Simulation summary

## Ga2Al5P4As3 in P1, neutral H interstitial, 28-atom cell, from the pure elements
vdW-DF2 results
remark: doubtful: it includes the strain energy of another functional's geometry
formation energy E_f: 2.26 eV

## Rh5ZrSc4 in P4/mmm
r²SCAN results
volume: 16.8 Å³/atom

## InAl2B2As5 in Cm, (010) surface, 3.8 Å film
HSE06 results
electron affinity χ: 3.85 eV

## Zn10Ni2Sc in P-1, V_Zn^0 center (site 5 of 6), 26-atom host supercell, chemical potentials taken from the elemental phases
HSE06 results
remark: doubtful: it includes the strain energy of another functional's geometry
formation energy E_f: 1.15 eV

## Ta2Si in I4/mcm, Zn substituting for Si, 1 in 8
r²SCAN results
DOS within ~0.4 eV of EF: 0.539 states/eV per atom

## PbInAu4Sb2 in Fmmm
r²SCAN results
DOS within ~0.4 eV of EF: 0.413 states/eV per atom

## Co2NiTe4 in I41/amd, V_Co^0 center, cell size N_atoms = 28
TM results
DOS within ~0.4 eV of EF: 0.527 states/eV per atom

## AlRh3La2Si4 in P-4m2
r²SCAN results
a-axis lattice constant: 4.193 angstrom
lattice parameter c: 10.21 angstrom

## (110)-oriented SnSTe surface in Imma, d_slab = 11.1 Å
HSE06 results
electron affinity χ: 5.29 eV

## Ag2Al in P21/m, (010) surface, 7.5 Å film
HSE06 results
remark: doubtful: it includes the strain energy of another functional's geometry
surface energy σ: 0.97 J/m^2

## Bi2S2Se in Immm, As_Se center, 20% As substitution
MN15 results
total magnetization of the cell: 1 Bohr magnetons
maximum local spin moment: 0.420 Bohr magnetons

## rutile RuO2, H_i^0 center, 24-atom cell, O-rich growth conditions
PBEsol results
formation energy E_f: -0.25 eV